Computed values

| Formula | Case | Method | Remark | Quadrupole coupling C_Q of ¹⁷O [MHz] | Field-gradient asymmetry η |
|---|---|---|---|---|---|
| amorphous form of InGaZnO4 | O atom (neighbours Ga at 2.02 Å (which has 5 O), In at 2.06 Å (5 O), In at 2.12 Å (5 O), Zn at 2.40 Å (5 O); 2.55 Å from the defect) at an O vacancy holding two H (charge 0; as two H on metals; the missing O was bonded to 1 In, 1 Ga and 1 Zn; nearest metals Ga at 1.8 Å, Zn at 2.2 Å, In at 2.3 Å, Zn at 2.8 Å and Ga at 3.6 Å) | LAK on r2SCAN geometries | such values missed their lab check; a learned potential made the glass; includes a lasting rearrangement of the glass | 3.84 | 0.16 |